First-principles data

Within DFT (PBEsol), Co_Ni (site 2 of 3) in tetragonal Ni6Pd (I4/mmm) (1 in 30) is found to have a substitution energy of -0.09 eV.
As_O in double perovskite AlO6Sr2Ta (1 in 24) was studied in TPSS (remark: doubtful: it includes the strain energy of another functional's geometry), where its substitution energy equals 9.54 eV.
Within MACE-MPA-0 (machine-learned potential), Au_Pd in tetragonal AgPd2Sn (P4/mmm) (1 in 16) is found to have a substitution energy of 0.63 eV.
Within HSE06 hybrid DFT, Zn_Pt in monoclinic MoPt4 (C2/m) (1 in 24) is found to have a substitution energy of -0.90 eV.
Within PET-OMAD-S (machine-learned potential), Al substituting for Ga in YCoGa (P31m) (1 in 9) is found to have a substitution energy of 0.06 eV.
Ge_Si (next to 4 Pt, 3 Si and 3 Ti) in orthorhombic PtSi2Ti (Pmn2_1) (1 in 16) was studied in r²SCAN+D3(BJ)-ATM (remark: doubtful: it includes the strain energy of another functional's geometry), where its substitution energy equals 0.59 eV.
Within HSE06 hybrid DFT, Al_Zn in triclinic N6Zn (P1) (1 in 4) (remark: doubtful: the cells may differ in a second way, such as a distortion that only some of them made, so their differences needn't come from the stated change) is found to have a substitution energy of 0.17 eV.
S substituting for N (site 4 of 7) in Sc4Al3N7 (Cm) (1 in 21) was studied in r2SCAN meta-GGA (remark: doubtful), where its substitution energy equals 2.39 eV.
Within PET-OMat-S (machine-learned potential), In substituting for Si in PuRu2Si2 (I4/mmm) (1 in 10) is found to have a substitution energy of 2.56 eV.
Cd_In (next to 1 As and 3 P) in monoclinic AsGaIn2P2 (Cm) (1 in 12) was studied in DFT-LDA (remark: doubtful: it includes the strain energy of another functional's geometry), where its substitution energy equals 0.90 eV.
Within HSE06 hybrid DFT, S_N (3-fold site) in orthorhombic Hf3N2O3 (Cmc2_1) (1 in 8) (remark: doubtful: it includes the strain energy of another functional's geometry) is found to have a substitution energy of 2.32 eV.
Fe_Ta in a sheet of HfS3SeTa (1 in 6) was studied in r²SCAN+rVV10 (remark: doubtful: it includes the strain energy of another functional's geometry), where its substitution energy equals 2.12 eV.
Ge_Sn in D019 SnTi3 (P6_3/mmc) (1 in 6) was studied in HSE06 hybrid DFT (remark: doubtful: it includes the strain energy of another functional's geometry), where its substitution energy equals -0.36 eV.
N substituting for P in rock-salt InP (Fm-3m) (1 in 16) was studied in BLYP (remark: doubtful: it includes the strain energy of another functional's geometry), where its substitution energy equals 0.78 eV.
Ti_Mg in wurtzite-derived Mg2N3P (1 in 12) was studied in MACE-MPA-0 (machine-learned potential), where its substitution energy equals 0.52 eV.
Si_Sn in monoclinic GeS2Se2Sn (P2_1/m) (1 in 4) was studied in optB86b-vdW (remark: doubtful: it includes the strain energy of another functional's geometry), where its substitution energy equals 0.00 eV.
Fe-site vanadium in tetragonal FePt3 (P4/mmm) (1 in 8) was studied in DFT (PBEsol), where its substitution energy equals -1.32 eV.
Within PET-OMat-S (machine-learned potential), Co_Au in orthorhombic AuCaSeTe2Y (Cmcm) (1 in 6) is found to have a substitution energy of 0.57 eV.
Within PET-OMat-S (machine-learned potential), In substituting for Ag in TiAg2 (P6/mmm) (1 in 18) is found to have a substitution energy of -0.37 eV.
Within BEEF-vdW, Rb_Ba (14-fold site) in orthorhombic Ba5Ge2Sn (Fmmm) (1 in 20) (remark: doubtful: it includes the strain energy of another functional's geometry) is found to have a substitution energy of 0.79 eV.
Within HSE06 hybrid DFT, P_S (next to 1 Mo and 2 Nb) in a sheet of MoNbS2Se2 (1 in 12) (remark: doubtful: it includes the strain energy of another functional's geometry) is found to have a substitution energy of 1.84 eV.
Within DFT (PBEsol), Co_Ru in monoclinic Hf2RuSi2 (C2/m) (1 in 6) is found to have a substitution energy of 0.05 eV.
Within DFT (PBEsol), Se_O in 3R-AgAlO2 (1 in 26) (remark: doubtful: the cell isn't fully relaxed) is found to have a substitution energy of 5.14 eV.
Within DFT (PBEsol), Bi_Hg in monoclinic HgS3Zn2 (P2_1) (1 in 4) is found to have a substitution energy of 1.10 eV.